Calculated properties

SrV4O8 [C2/m] by r2SCAN+U → ratio of bulk modulus to shear modulus 2.05, longitudinal sound velocity vL 5.90 km s⁻¹, transverse wave speed cT 3.21 km s⁻¹, average elastic wave velocity vm 3.58 km s⁻¹, Debye characteristic temperature 446 K, minimum lattice thermal conductivity 1.2 W m⁻¹ K⁻¹